Calculations on a freestanding sheet of cobalt(II) selenide (two layers, turned 180°, Se over Se) with PBEsol+DMFT yield a highest long-lived on-site d-electron moment in the paramagnetic (PM) phase of 0.340 μB, a largest instantaneous d-electron local moment of 1.524 μB and a quasiparticle mass renormalisation of 1.600. Calculations on Mn2FeIr2CoAlGa (Pmm2, No. 25) (1 + 1 superlattice) with PBEsol+DMFT yield a highest long-lived on-site d-electron moment in the paramagnetic (PM) phase of 3.497 μB and a largest instantaneous d-electron local moment of 3.678 μB. With PBEsol+DMFT, we obtain for MnAsTe2 (P-3m1, No. 164) (3 + 3 superlattice) a highest long-lived on-site d-electron moment in the paramagnetic (PM) phase of 4.031 μB and a largest instantaneous d-electron local moment of 4.105 μB. Calculations on NiSnBiSb (Pm, No. 6) (1 + 1 superlattice) with PBEsol+DMFT yield a highest long-lived on-site d-electron moment in the paramagnetic (PM) phase of 0.130 μB, a largest instantaneous d-electron local moment of 0.986 μB and a quasiparticle mass renormalisation of 1.284. Calculations on Fe3Cd (Pm-3n) with PBEsol+DMFT yield a highest long-lived on-site d-electron moment in the paramagnetic (PM) phase of 2.030 μB and a largest instantaneous d-electron local moment of 2.455 μB. Calculations on ZrNi2Si2 (I4/mmm, No. 139) with PBEsol+DMFT yield a highest long-lived on-site d-electron moment in the paramagnetic (PM) phase of 0.057 μB, a largest instantaneous d-electron local moment of 0.966 μB and a quasiparticle mass renormalisation of 1.144. Calculations on MnNi4Cu3 (P4/mmm, No. 123) with PBEsol+DMFT yield a highest long-lived on-site d-electron moment in the paramagnetic (PM) phase of 3.315 μB and a largest instantaneous d-electron local moment of 3.514 μB. Calculations on CdTiAl2 (P4/mmm, No. 123) with PBEsol+DMFT yield a highest long-lived on-site d-electron moment in the paramagnetic (PM) phase of 0.143 μB, a largest instantaneous d-electron local moment of 1.689 μB and a quasiparticle mass renormalisation of 1.157.